Computed values

With ωB97M-V//ωB97X-D3(BJ), we obtain for the gas-phase dissociation GaMe(OtBu)⁺ → Ga(OtBu)⁺ + CH3 (remark: not checked against measurements) a dissociation energy at 0 K of 3.38 eV.
Calculations on the reaction GeHCl⁺(g) → GeCl(g) + H⁺(g) with ωB97M-V//ωB97X-D3(BJ) (remark: not checked against measurements) yield a dissociation energy at 0 K of 6.86 eV.
Calculations on the gas-phase dissociation MoCpBr⁻ → MoCp + Br⁻ with ωB97M-V//ωB97X-D3(BJ) (remark: not checked against measurements) yield a dissociation energy at 0 K of 2.38 eV.
With ωB97M-V//ωB97X-D3(BJ), we obtain for the gas-phase dissociation SiH3(NEtMe)⁺ → SiH3⁺ + NEtMe (remark: not checked against measurements) a dissociation energy at 0 K of 3.82 eV.
Calculations on anion dissociation (SiHFI$_{2}$⁻ → SiHI$_{2}$ + F⁻, gas phase) with ωB97M-V//ωB97X-D3(BJ) (remark: not checked against measurements) yield a dissociation energy at 0 K of 4.15 eV.
Calculations on the gas-phase dissociation MeSO3H⁺ → CH3SO2 + OH⁺ (parent molecule: methanesulfonic acid) with ωB97M-V//ωB97X-D3(BJ) (remark: not checked against measurements) yield a dissociation energy at 0 K of 5.88 eV.
With ωB97M-V//ωB97X-D3(BJ), we obtain for the gas-phase dissociation InMe2(OPh)⁻ → InMe(OPh)⁻ + CH3 (remark: not checked against measurements) a dissociation energy at 0 K of 1.41 eV.
Calculations on GeFI$_{3}$⁺ → GeI$_{3}$⁺ + F (gas phase) with ωB97M-V//ωB97X-D3(BJ) (remark: not checked against measurements) yield a dissociation energy at 0 K of 2.90 eV.
Calculations on the gas-phase dissociation AlH(vinyl)⁻ → AlH⁻ + C2H3 with ωB97M-V//ωB97X-D3(BJ) (remark: not checked against measurements) yield a dissociation energy at 0 K of 3.27 eV.
Calculations on formation of separated SeH⁻ and NH$_{2}$ from the weakly bound fragment complex SeH(NH$_{2}$)⁻ in the gas phase with ωB97M-V//ωB97X-D3(BJ) (remark: not checked against measurements) yield a dissociation energy at 0 K of 0.38 eV.
Calculations on the gas-phase dissociation Ru(NMe2)2⁺ → Ru(NMe2)⁺ + NMe2 with ωB97M-V//ωB97X-D3(BJ) (remark: not checked against measurements; a ground state's spin is unsure) yield a dissociation energy at 0 K of 3.13 eV.
Calculations on the gas-phase dissociation c-C4F8O⁺ → C4F7O⁺ (SMILES F[C]1OC(F)(F)C(F)(F)C1(F)F) + F (parent molecule: octafluorotetrahydrofuran) with ωB97M-V//ωB97X-D3(BJ) (remark: not checked against measurements) yield a dissociation energy at 0 K of 1.63 eV.